Computed values

1. RbS₅Sr₂U (space group Immm, orthorhombic): r2SCAN+rVV10 Rb-site V_zz 3.08 ×10²¹ V/m², η of the EFG at Rb 0.48, absolute value of the nuclear quadrupole coupling constant of rubidium 9.94 MHz, maximum rubidium nuclear quadrupole resonance (NQR) frequency 5.15 MHz, Sr-site V_zz -3.99 ×10²¹ V/m², η of the EFG at Sr 0.64